Calculated properties

1. UO2Br in Cmcm, +0.8% uniaxial strain along [100]: vdW-DF2 total magnetic moment per atom 0.25 μB/atom
2. PtFe15 in Pm-3m, -1% uniaxial strain along [001]: r²SCAN total magnetic moment per atom 2.47 μB/atom
3. CGaMnNb in P$\bar{6}$m2, #187: r²SCAN total magnetic moment per atom 0.41 μB/atom
4. LuVPO in Pmma, +2% biaxial strain in the (100) plane: PBEsol total magnetic moment per atom 0.00 μB/atom
5. NpPt$_2$ in Fd$\bar{3}$m, #227: LDA total magnetic moment per atom 1.30 μB/atom
6. Cd$_2$Co$_5$Fe in I4/mmm, #139: BEEF-vdW total magnetic moment per atom 1.29 μB/atom
7. AsNdSc in I4/mmm, #139: PBEsol total magnetic moment per atom 1.58 μB/atom
8. Fe$_2$GeLa in P6$_3$/mmc, #194: r2SCAN+SOC total magnetic moment per atom 1.09 μB/atom
9. Co$_2$Ni$_3$Pd$_2$ in Cm, #8: r2SCAN+rVV10 total magnetic moment per atom 0.98 μB/atom
10. iron indium sulfide (FeIn$_2$S$_4$) in I$\bar{4}$, #82: optB86b-vdW total magnetic moment per atom 0.57 μB/atom
11. AgF$_6$Rh in R$\bar{3}$, #148: TM total magnetic moment per atom 0.25 μB/atom
12. MnPd8 in I4/mmm, spins ferromagnetic: LDA total magnetic moment per atom 0.54 μB/atom
13. AmOCl in P4/nmm, +2.25% uniaxial strain along [110], other dimensions held: mBEEF total magnetic moment per atom 2.00 μB/atom
14. BaCo$_2$Si in Pmmn, #59: LDA total magnetic moment per atom 0.46 μB/atom
15. CoNi$_2$Zn in P4/mmm, #123: PBEsol total magnetic moment per atom 0.60 μB/atom
16. Ba$_4$O$_8$RuTi in Cmmm, #65, uniaxially strained by -0.5% along [010]: r²SCAN total magnetic moment per atom 0.14 μB/atom